{"formula": "cadmoselite (CdSe)", "case": "Hᵢ", "xc": "r²SCAN+rVV10 with HSE06 band edges + a hydrogenic model with r²SCAN's band mass", "remark": "spin-orbit coupling matters here, and is left out", "trap level E_t − E_v (+1/0) [eV]": 1.57, "trap depth E_c − E_t (+1/0) [eV]": 0.02}
{"formula": "low-density amorphous structure of InGaZnO₄ at 5.24 grams per cubic centimetre", "case": "Zn atom (neighbours O at 1.85, 1.85 and 2.06 Å; nearest metal Zn at 3.15 Å; 3.97 Å from the defect) at interstitial H (charge +1; as a hydroxyl; nearest metals Zn at 2.7 Å, Zn at 2.7 Å, Zn at 2.7 Å, Zn at 3.5 Å and In at 3.8 Å)", "xc": "r²SCAN ΔSCF", "remark": "not checked against measurements; a learned potential made the glass; without the cell's charged background, about 0.2 eV higher per unit of positive charge", "core-electron binding energy shift ΔCEBE of Zn 2p from the Zn mean in the defect-free film [eV]": 0.37}